Computed values

When SrHoNiH₅ (space group Pbcm) is calculated with DFT-r2SCAN, the mass density is 5.96 g cm⁻³ and the E_hull (compound itself excluded from the hull) is 30 meV/atom.

We ran r2SCAN+rVV10 on Tl5SrTiNbSe8 (space group Pc) and found that its mass density is 6.41 g cm⁻³, its E_hull (compound itself excluded from the hull) is 34 meV/atom and its cohesive energy Ec is 3.88 eV/atom.

We ran DFT-r2SCAN on Mn₃P (space group I4mm) and found that its net spin moment is 0.00 Bohr magnetons per atom.

In experiments on CdV2O6 (C2/m), the density is 4280 kg/m³. When cadmium metavanadate (CdV₂O₆) (space group C2/m) is calculated with r2SCAN+U, the mass density is 4.20 g cm⁻³ and the E_hull (compound itself excluded from the hull) is -12 meV/atom.

In the lab, AlP (F-43m) shows a band gap of 2.45 eV (300 K, indirect). We ran DD-r2SCANH on zinc-blende aluminum phosphide (space group F4̄3m) and found that its calculated energy gap is 2.59 eV.

When Rb6PdH2 (space group C2/m) is calculated with r2SCAN+rVV10, the shear modulus μ is 2 GPa and the elastic modulus is 4 GPa.

When Zn₃GaAl₅ (space group P3m1) is calculated with DFT-r2SCAN, the net spin moment is 0.00 Bohr magnetons per atom.

When SiBO₂N (space group Ima2) is calculated with DFT-r2SCAN, the net spin moment is 0.00 Bohr magnetons per atom.